First-principles data

orthorhombic BiSe$_2$ (space group No. 72)
functional: PET-OMat-S (machine-learned potential)
remark: doubtful
lowest zone-center optical phonon frequency (negative if imaginary): -28.28 cm-1

hexagonal LaGaO$_3$ (space group No. 194)
functional: r²SCAN+D3(BJ)
remark: without LO-TO splitting
maximum zone-center phonon frequency (no LO-TO splitting): 765 cm-1

rhombohedral Hf$_2$SnN (space group No. 166)
functional: WC
calculated band gap: 0.0 eV

monoclinic Li$_3$PTeSe$_3$ (space group No. 8), +1.5% biaxial strain parallel to (100), zero out-of-plane strain
functional: LAK
calculated smallest direct gap: 2.217 eV

tetragonal LiAgAl$_2$Se$_4$ (space group No. 121)
functional: r2SCAN
lattice parameter a: 5.541 Å
cell length c: 12.36 Å
D$_{calc}$: 4.243 g cm⁻³
average nearest-neighbor distance: 2.455 Å
shortest bond length from Al to its first coordination sphere: 2.411 Å
maximum distance from Al to its first-shell neighbors: 2.411 Å

tetragonal Rb$_2$ZnGeSe$_4$ (space group No. 121), -2% (100) biaxial strain
functional: PBEsol
elastic strain energy: 4.429 meV atom⁻¹
average in-plane normal stress (+ tensile, − compressive): -1.336 GPa

tetragonal SrCaMnSeO$_6$ (space group No. 82)
functional: vdW-DF2
remark: not the ground state
largest local magnetic moment (spin contribution): 2.697 μ_B

La2SeO5 (space group Aem2)
functional: r2SCAN
remark: without LO-TO splitting
maximum zone-center phonon frequency (no LO-TO splitting): 818 cm-1

tetragonal Be$_2$AgGaSe$_4$ (space group No. 121)
functional: r2SCAN
lowest zone-center optical phonon frequency (negative if imaginary): 66.13 cm-1

monoclinic RbPbH$_2$ (space group No. 5)
functional: r2SCAN
volume: 30 Å3/atom

monoclinic V$_2$S$_5$ (space group No. 11), +1% (001) biaxial strain
functional: r²SCAN+D3(BJ)
remark: without LO-TO splitting
maximum zone-center phonon frequency (no LO-TO splitting): 559 cm-1

orthorhombic WPd$_2$ (space group No. 71), +2% (001) biaxial strain
functional: AM05
mean density of states in a window of roughly ±0.2 eV centred on E$_F$: 0.580 states/eV per atom
average Fermi velocity: 5.022 10⁵ m/s
elastic strain energy: 18.43 meV atom⁻¹
average in-plane normal stress (+ tensile, − compressive): 9.988 GPa